Simulation summary

When the gas-phase ion-pair formation e⁻ + Ti(NEtMe)3 → Ti(NEtMe)2⁺ (rearranged) + NEtMe⁻ + e⁻ is calculated with B2GP-PLYP-D3(BJ)//ωB97X-D3(BJ) (remark: not checked against measurements), the thermochemical threshold E_th(0 K) is 8.20 eV. We ran RPBE on r2SCAN geometries on the inclusion of four hexagonally stacked layers on (111) in Ir (Fm-3m) (both faces together) (remark: not checked against measurements) and found that its fault energy per unit area is 761 mJ/m².